Compound  System  Method  Remark  Result
interfacial Ta in the Mo(110)/N-TaN(0001) coincidence interface (N-terminated TaN, WC structure type)  1 solute per 1.05 nm², 15:14 surface unit cell match, twist angle 0.4°, TaN strain 1.4% and -0.7%  RPBE  the same calculation in r2SCAN missed its lab check; an idealized interface, with no sites tried inside the TaN; the fracture surfaces are metastable  Rice-Wang change in the work of separation per solute atom (negative if embrittling) (solute on the TaN fracture surface) -1.04 eV
Ti at the (11-22)[1-100] symmetric tilt grain boundary in hcp Ru  one solute atom per 0.95 nm²  DFT (PBEsol)  only its sign in r2SCAN was checked against measurements  Rice-Wang change in the work of separation per solute atom (negative if embrittling) (solute at its most stable site on either fracture surface) -0.18 eV
Al-site Zr at the [1-10] symmetric tilt Σ3 (111) grain boundary in CsCl-type NiAl  area per solute atom of 0.57 nm²  DFT (r2SCAN)  not checked against measurements  Rice-Wang change in the work of separation per solute atom (negative if embrittling) (solute at its most stable site on either fracture surface) -0.19 eV; change in the work of separation per area (solute at its most stable site on either fracture surface) -0.05 J/m²; free-surface segregation energy from a substitutional site in bulk NiAl (negative if bound) (solute at its most stable site on either fracture surface) -1.24 eV
Al at the Σ5 (310)[001] symmetric tilt grain boundary in fcc Cu  one solute atom per 0.81 nm²  DFT (PBEsol)  only its sign in r2SCAN was checked against measurements  Rice-Wang change in the work of separation per solute atom (negative if embrittling) (solute at its most stable site on either fracture surface) 0.15 eV
S at the Σ13 (431) symmetric tilt grain boundary about [-111] in bcc Mo  area per solute atom of 1.01 nm²  DFT (r2SCAN)  only its sign was checked against measurements  Rice-Wang change in the work of separation per solute atom (negative if embrittling) (solute left where the cleavage finds it) -2.46 eV; change in the work of separation per area (solute left where the cleavage finds it) -0.39 J/m²
O at the coincidence interface of Ir(111) with Ta-terminated WC-type TaN(0001)  one solute atom per 1.02 nm², matched at 16:13 surface cells, rotated by 13.9°, TaN strained by 2.7% and 2.7%  RPBE  the same calculation in r2SCAN missed its lab check; an idealized interface, with no sites tried inside the TaN; the conductor would break within itself first  Rice-Wang change in the work of separation per solute atom (negative if embrittling) (solute on the TaN fracture surface) -3.08 eV
Cl substituting for Ni at the coincidence interface of Si-terminated NiSi2(111) with Ti-terminated TiN(111)  one solute atom per 0.88 nm², matched at 7:12 surface cells, rotated by 10.9°, TiN strained by -2.8% and -2.8%  DFT (r2SCAN)  this method missed its lab check; an idealized interface, with no sites tried inside the TiN; the conductor would break within itself first  Rice-Wang change in the work of separation per solute atom (negative if embrittling) (solute on the NiSi2 fracture surface) -2.48 eV; change in the work of separation per area (solute on the NiSi2 fracture surface) -0.45 J/m²
Cl substituting for Al at the Σ5 (310)[001] symmetric tilt grain boundary in CsCl-type RuAl  one solute atom per 0.84 nm²  RPBE  not checked against measurements  Rice-Wang change in the work of separation per solute atom (negative if embrittling) (solute at its most stable site on either fracture surface) -2.91 eV